{"compound": "Cu-doped Σ7 (321)[-111] symmetric tilt grain boundary of fcc Ir", "system": "substituting for Ir, 1.21 solute atoms per nm²", "method": "PBEsol + Landauer transport", "remark": "the same calculation in r2SCAN missed its lab check on pure metals' clean boundaries; may not be converged", "ΔγGB (specific resistance change from the clean GB) [fΩ m²]": 0.064, "specific resistance (resistance × area) [fΩ m²]": 0.788, "mean electron reflectance [%]": 61.4, "area-normalised Landauer conductance, G/A [×10¹⁵ S/m²]": 0.7792}